{"compound": "film of AuZn(100) (Pm3̄m) on Sb₂Te₂Se(0001) (R3̄m)", "method": "r²SCAN+rVV10", "shortest distance across the interface [angstrom]": 2.71, "interface dipole [eV]": 0.246}
{"compound": "Fddd TiSi2(001) on Pm-3m MgAg(111)", "method": "r²SCAN+rVV10", "separation work [J m-2]": 2.09, "shortest distance across the interface [angstrom]": 2.46, "ΔΦ (TiSi₂ relative to MgAg) [eV]": -0.0956}
{"compound": "NbSe₂(0001) (P6₃/mmc) on Mg₄Nb₂O₉(0001) (P3̄c1)", "method": "r²SCAN+rVV10 with HSE06 band edges", "remark": "this method failed a lab check: a barrier's change between two metals on one substrate", "n-type Schottky barrier [eV]": 4.35, "p-type Schottky barrier [eV]": 0.893}
{"compound": "film of Ag(111) (Fm3̄m) on Ba₂OTe(001) (P4/nmm)", "method": "r²SCAN+rVV10", "shortest distance across the interface [angstrom]": 3.03, "interface dipole [eV]": 1.85}